Simulation summary

Formula; Symmetry; Method; Result
ErAu₂; I4/mmm, #139; r2SCAN meta-GGA; "elastic constant C11 148 GPa; elastic constant C12 97.1 GPa; elastic constant C13 85.0 GPa; elastic constant C33 225 GPa; elastic constant C44 38.5 GPa; elastic constant C66 78.2 GPa"
In₅Te₆; C2/m, #12; r²SCAN+rVV10; "elastic constant C44 26.5 GPa; elastic constant C55 25.9 GPa; elastic constant C66 22.1 GPa; elastic constant C15 -6.2 GPa; elastic constant C25 5.1 GPa; elastic constant C35 -0.2 GPa"
Pt₅Sn₂; P4/mmm, #123; r2SCAN meta-GGA; "elastic constant C11 256 GPa; elastic constant C12 158 GPa; elastic constant C13 165 GPa; elastic constant C33 248 GPa; elastic constant C44 79.0 GPa; elastic constant C66 93.4 GPa"
AgIn6Sn; P-1; r2SCAN meta-GGA; "elastic constant C45 -1.5 GPa; elastic constant C46 -2.2 GPa; elastic constant C56 -0.2 GPa"
AgW(PO₄)₂; C2/m, #12; r²SCAN+U; elastic constant C46 12.6 GPa
Mg₃CuAg₄; I4/mmm, #139; r2SCAN meta-GGA; "elastic constant C11 140 GPa; elastic constant C12 25.8 GPa; elastic constant C13 73.8 GPa; elastic constant C33 93.8 GPa; elastic constant C44 53.4 GPa; elastic constant C66 7.5 GPa"
HfFe₄Al₈; I4/mmm, #139; r2SCAN meta-GGA; "elastic constant C11 302 GPa; elastic constant C12 44.0 GPa; elastic constant C13 45.3 GPa; elastic constant C33 315 GPa; elastic constant C44 74.5 GPa; elastic constant C66 84.7 GPa"
C₁₈H₂₆K₂N₂O₄S₄; P1̄, #2; r²SCAN+rVV10; "elastic constant C11 25.3 GPa; elastic constant C12 12.7 GPa; elastic constant C13 6.9 GPa; elastic constant C22 30.1 GPa; elastic constant C23 11.8 GPa; elastic constant C33 40.5 GPa"
KSrScSi₂O₇; P2₁/c, #14; r2SCAN meta-GGA; "elastic constant C44 37.2 GPa; elastic constant C55 41.7 GPa; elastic constant C66 62.0 GPa; elastic constant C15 -0.5 GPa; elastic constant C25 -17.7 GPa; elastic constant C35 -1.1 GPa"
Ca₃Al₂Sn₂; Immm, #71; r2SCAN meta-GGA; "elastic constant C44 19.3 GPa; elastic constant C55 33.3 GPa; elastic constant C66 31.3 GPa"
Pd4Pt3Zn2; C2/m; r2SCAN meta-GGA; "elastic constant C44 85.8 GPa; elastic constant C55 84.5 GPa; elastic constant C66 71.8 GPa; elastic constant C15 -3.1 GPa; elastic constant C25 -0.9 GPa; elastic constant C35 1.9 GPa"
MgMnF₄; C2/c, #15; r²SCAN+U; "elastic constant C11 141 GPa; elastic constant C12 39.8 GPa; elastic constant C13 86.6 GPa; elastic constant C22 116 GPa; elastic constant C23 71.5 GPa; elastic constant C33 165 GPa"
Cu₃CoF₈; P1, #1; r²SCAN+U; "elastic constant C45 -1.1 GPa; elastic constant C46 2.4 GPa; elastic constant C56 2.1 GPa"
Y₃MgNi₁₄; R3m, #160; r2SCAN meta-GGA; "elastic constant C11 242 GPa; elastic constant C12 115 GPa; elastic constant C13 94.4 GPa; elastic constant C33 273 GPa; elastic constant C44 67.1 GPa; elastic constant C14 9.6 GPa"
C16H12CdN10O6; P-1; r²SCAN+rVV10; "elastic constant C44 4.5 GPa; elastic constant C55 5.0 GPa; elastic constant C66 10.9 GPa; elastic constant C14 0.5 GPa; elastic constant C15 -7.9 GPa; elastic constant C16 -2.8 GPa"
Ba₂ZnAsP; Pmmn, #59; r²SCAN+rVV10; "elastic constant C11 90.4 GPa; elastic constant C12 22.7 GPa; elastic constant C13 19.8 GPa; elastic constant C22 70.9 GPa; elastic constant C23 28.2 GPa; elastic constant C33 93.0 GPa"